Simulation summary

reaction Ru(C2H5)Cp(CO)2* → Ru(cyclo[CCHCHCHCH])(C2H5)(CO)2* + H* on Ru(0001) precovered with 5.0 O per nm², 1.59 nm² surface supercell | rev-vdW-DF2 (remark: this method missed its lab check on clean surfaces' barriers) | forward activation barrier from the adsorbed reactant 0.42 eV | transition-state energy referenced to the vapor-phase reactant -1.76 eV | coverage-induced shift of the transition-state energy from its clean-surface value, both relative to the gas phase 0.86 eV
clean Co(0001), ordered monolayer of the phosphonic acid C8H19O3P (R-PO(OH)2 → RPO3H* + ½ H2, R = octyl), packing density 3.81 molecules/nm², 1 per supercell | r2SCAN+rVV10 on rev-vdW-DF2 geometries (remark: not checked against measurements; uncertain by about 0.2 μB) | change in slab spin moment due to the molecular overlayer (ferromagnetic state) 0.4 μB per molecule
zinc-blende GaAs (F-43m), B on Ga's site, neutral, 1e20 defects/cm³ | r2SCAN + T-matrix and Boltzmann transport (remark: this method missed its lab check) | lattice thermal conductivity reduction at room temperature 28 % | 1/κ_defective − 1/κ_pristine at room temperature 8.9 m K/kW
Si(100)-(2×1), with one H on each dimer atom, etch step (*Ge)2(*SiH)SiH + H2O2(g) → (*Ge)(*SiH)SiH(OH) + *Ge(OH) (H2O2 breaking the Si-Ge back bond; Ge in place of two of the site's Si neighbours), 1.18 nm² cell | rev-vdW-DF2//r2SCAN+rVV10 (remark: r2SCAN+rVV10 missed its lab check on barriers; a lower path may exist; a structure isn't fully relaxed) | intrinsic barrier from the adsorbed state 0.76 eV | relative energy of the transition state, with the separated reactants as zero 0.50 eV | reverse activation barrier, Ea,rev 3.76 eV | overall activation barrier (maximum energy increase from any state to a subsequent one) 0.76 eV
isolated Ne⁰–Mg⁰ atom pair, spin-polarized (unrestricted), lowest state found | scalar-relativistic r2SCAN | ⟨S^2⟩ at 0.1 Å separation 2.34 | ⟨S^2⟩ at 0.125 Å separation 2.00 | ⟨S^2⟩ at 0.15 Å separation 2.01 | ⟨S^2⟩ at 0.2 Å separation 2.01 | ⟨S^2⟩ at 0.25 Å separation 2.02 | ⟨S^2⟩ at 0.3 Å separation 2.02
gaseous Zr(MeCp)2Me(OMe), name: methoxo(methyl)bis(methylcyclopentadienyl)zirconium | B2GP-PLYP-D3(BJ)//ωB97X-D3(BJ) (remark: not checked against measurements; the ion is at best metastable) | adiabatic electron affinity (EA_a) -0.13 eV | anion VDE 0.25 eV
gaseous TiF4(C2H4), name: (ethylene)tetrafluorotitanium | ωB97X-D3(BJ) | vibrational zero-point energy 1.719 eV
near-interface N dangling bond back-bonded to two Si for Si₃N₄ on polar Al₀.₂₅Ga₀.₇₅N faces, 3.3 Å into the amorphous Si3N4 from interface 1, the metal face, (0001), of Al0.25Ga0.75N against Si3N4, total charge 0, reaction: N-H + H′2 → N-H′ + HH′ | r²SCAN (remark: one path at one site in one model; only H's modes are counted; not checked against measurements) | ZPE correction to Ea,fwd with ordinary hydrogen (protium) 0.004 eV | zero-point energy of the transition state minus that of the reactant state, with deuterium 0.003 eV | ZPE(transition state) − ZPE(final state) for hydrogen 0.005 eV | zero-point vibrational energy correction to the reverse activation barrier, deuterium isotope 0.003 eV | change in reaction energy due to zero-point energy, for hydrogen -0.001 eV | reaction-energy shift from zero-point motion for ²H -0.001 eV